Within r²SCAN+rVV10, monoclinic Ba4AgAu (space group C2/c) is found to have a magnetic moment of 0.00 μB per atom. Within DFT-r2SCAN, SrY2Ru (space group P4/mmm) is found to have a magnetic moment of 0.00 μB per atom. monoclinic Ba3PdBi (space group P2_1/m) was studied in r²SCAN+rVV10, where its magnetic moment equals 0.00 μB per atom. Within r²SCAN+rVV10, monoclinic Ba6Pd2I3Cl (space group C2/m) is found to have a magnetic moment of 0.00 μB per atom. Within DFT-r2SCAN, TiIrO4 (space group Pc) is found to have a magnetic moment of 0.00 μB per atom. tetragonal MnNi2Pt9 (space group P4/mmm) was studied in DFT-r2SCAN, where its magnetic moment equals 0.68 μB per atom. monoclinic Ba8MgAu4 (space group C2/m) was studied in DFT-r2SCAN, where its magnetic moment equals 0.03 μB per atom. Within r²SCAN+U, Na2CuFeF7 (space group C2/c) is found to have a magnetic moment of 0.00 μB per atom. Sr8N4F3 (space group C2/m) was studied in DFT-r2SCAN, where its magnetic moment equals 0.00 μB per atom. Within DFT-r2SCAN, tetragonal Ca5Ge2Sb (space group I4/mcm) is found to have a magnetic moment of 0.00 μB per atom. monoclinic Rb6I2Cl3 (space group C2/m) was studied in r²SCAN+rVV10, where its magnetic moment equals 0.00 μB per atom. monoclinic Na2FeO3 (space group C2/m) was studied in r²SCAN+U, where its magnetic moment equals 0.00 μB per atom.